Crystal	Symmetry	System	Theory	Remark	Result
TiW	No. 221	-	GGA-PBE	-	N(E) within ~0.4 eV of EF 1.496 states/eV per atom
VS2	No. 164	antimony-for-sulfur substitution, 25% Sb doping	GGA-PBE	-	N(E) within ~0.4 eV of EF 0.683 states/eV per atom; near-EF spin polarization 10.28 %; total spin magnetic moment of the cell 0.754 μB; max. atomic spin moment ms 0.381 μB
LiTi2O4	No. 44	-	RPBE	-	N(E) within ~0.4 eV of EF 0.239 states/eV per atom
HfZr7C5N3	No. 8	-	GGA-PBE	-	N(E) within ~0.4 eV of EF 0.232 states/eV per atom
Ti2Ni2PtSi	No. 11	-	r²SCAN	-	N(E) within ~0.4 eV of EF 0.744 states/eV per atom
InB3P2Sb2	No. 6	selenium-for-antimony substitution (3-fold site), 12.5% Se doping	PW91	-	N(E) within ~0.4 eV of EF 0.247 states/eV per atom
CuAl2S4	-	neutral copper monovacancy in a sheet, 28 atoms per supercell	GGA-PBEsol	doubtful: a reported test of magnetic order or of stability may not show what is said of it	N(E) within ~0.4 eV of EF 0.221 states/eV per atom
HfTi5N6	No. 10	neutral titanium monovacancy (site 3 of 3), 24 atoms per supercell	r²SCAN	-	N(E) within ~0.4 eV of EF 0.354 states/eV per atom